First-principles data

| Formula | Space group | Theory | Result |
|---|---|---|---|
| Zr<sub>2</sub>Ir<sub>6</sub>B | #123 | r²SCAN | nearest neighbours (Ir–B) 2.04 Å; nearest neighbours (Zr–Ir) 2.78 Å |
| ScPd<sub>9</sub>Ag<sub>2</sub> | #123 | r²SCAN | nearest neighbours (Pd–Ag) 2.79 Å; nearest neighbours (Pd–Pd) 2.79 Å; nearest neighbours (Sc–Pd) 2.79 Å |
| Mg<sub>2</sub>Pd<sub>5</sub>Sn | #55 | r²SCAN | nearest neighbours (Pd–Sn) 2.67 Å; nearest neighbours (Mg–Pd) 2.68 Å |
| HfNi<sub>15</sub>Sb<sub>4</sub> | #123 | r²SCAN | nearest neighbours (Ni–Ni) 2.60 Å; nearest neighbours (Hf–Ni) 2.61 Å; nearest neighbours (Ni–Sb) 2.61 Å |
| hexagonal CsMnF<sub>3</sub> | - | r²SCAN+U | nearest neighbours (Mn–F) 2.12 Å; nearest neighbours (Cs–F) 3.08 Å |
| CsMoCl<sub>6</sub> | #160 | r²SCAN+U+rVV10 | nearest neighbours (Mo–Cl) 2.34 Å; nearest neighbours (Cs–Cl) 3.55 Å |
| NaCa<sub>3</sub>RhO<sub>6</sub> | #167 | r²SCAN | nearest neighbours (Rh–O) 1.97 Å; nearest neighbours (Na–O) 2.32 Å; nearest neighbours (Ca–O) 2.38 Å |
| MgPdAu | #194 | r²SCAN | nearest neighbours (Mg–Au) 2.61 Å; nearest neighbours (Pd–Pd) 2.79 Å |
| PdPtZn | #65 | r²SCAN | nearest neighbours (Pd–Zn) 2.61 Å; nearest neighbours (Pt–Zn) 2.61 Å |
| YNiCuIn | #216 | r²SCAN | nearest neighbours (Ni–In) 2.83 Å; nearest neighbours (Y–Cu) 2.83 Å; nearest neighbours (Y–Ni) 2.83 Å |
| C<sub>10</sub>H<sub>10</sub>N<sub>2</sub> | #43 | r²SCAN+rVV10 | nearest neighbours (C–H) 1.08 Å; nearest neighbours (C–N) 1.32 Å; nearest neighbours (C–C) 1.37 Å |
| La<sub>2</sub>Rh<sub>3</sub>PtGe<sub>4</sub> | #115 | r²SCAN | nearest neighbours (Rh–Ge) 2.46 Å; nearest neighbours (Pt–Ge) 2.54 Å; nearest neighbours (La–Rh) 3.25 Å |
| Mg<sub>2</sub>(BO<sub>3</sub>)F | #62 | r²SCAN | nearest neighbours (B–O) 1.35 Å; nearest neighbours (Mg–O) 2.00 Å; nearest neighbours (Mg–F) 2.06 Å |
| FePd<sub>12</sub>In<sub>3</sub> | #123 | r²SCAN | nearest neighbours (Fe–Pd) 2.70 Å; nearest neighbours (Pd–Pd) 2.70 Å; nearest neighbours (Pd–In) 2.81 Å |
| Tl<sub>2</sub>Ba<sub>2</sub>PbCu<sub>2</sub>O<sub>8</sub> | #139 | r²SCAN | nearest neighbours (Cu–O) 1.94 Å; nearest neighbours (Tl–O) 1.99 Å; nearest neighbours (Pb–O) 2.66 Å; nearest neighbours (Ba–O) 2.70 Å |
| KMgPuCl<sub>6</sub> | #163 | r²SCAN+rVV10 | nearest neighbours (Mg–Cl) 2.51 Å; nearest neighbours (Pu–Cl) 2.73 Å; nearest neighbours (K–Cl) 3.08 Å |
| Ca2Cd2As3 | C2/m | r²SCAN | nearest neighbours (As–As) 2.51 Å; nearest neighbours (Cd–As) 2.67 Å; nearest neighbours (Ca–As) 2.99 Å |
| Y4Ru2Ag | R-3m | r²SCAN | nearest neighbours (Y–Ru) 2.88 Å; nearest neighbours (Y–Ag) 3.03 Å |
| MgHf<sub>2</sub>Au<sub>2</sub> | #127 | r²SCAN | nearest neighbours (Hf–Au) 2.76 Å; nearest neighbours (Mg–Au) 2.93 Å |
| Hf<sub>2</sub>Zr<sub>8</sub>Ti | #12 | r²SCAN | nearest neighbours (Zr–Ti) 2.73 Å; nearest neighbours (Zr–Zr) 2.82 Å; nearest neighbours (Hf–Ti) 3.05 Å |
| NbIr<sub>7</sub> | #225 | r²SCAN | nearest neighbours (Ir–Ir) 2.74 Å; nearest neighbours (Nb–Ir) 2.74 Å |
| ordered SrIn<sub>0.5</sub>Ga<sub>0.5</sub> | #123 | r²SCAN | nearest neighbours (Sr–Ga) 3.45 Å; nearest neighbours (Sr–In) 3.45 Å |
| BaCdIn<sub>2</sub>Cl<sub>6</sub> | #148 | r²SCAN+rVV10 | nearest neighbours (Cd–Cl) 2.61 Å; nearest neighbours (Ba–Cl) 3.05 Å; nearest neighbours (In–Cl) 3.06 Å |
| Ba8Ca3 | C2/m | r²SCAN | nearest neighbours (Ca–Ca) 4.08 Å; nearest neighbours (Ba–Ba) 4.12 Å; nearest neighbours (Ba–Ca) 4.14 Å |